Computed values

SnSiO4 in P312 (P312 ordered phase, 12% dissimilar pairs) was studied in HSE, where its energy of formation equals -2.13 eV/atom.